| Crystal | Space group | Functional | Magnetic moment [μB/atom] |
|---|---|---|---|
| NpPdHg2O6 | C2/m, #12 | r2SCAN+U | 0.00 |
| CdHg3Cs2F12 | R-3m, #166 | r2SCAN | 0.00 |
| Ti5VIr4 | Pmma | r2SCAN | 0.00 |
| Li4Fe2Ti3V3O16 | P1 | r2SCAN+U | 0.18 |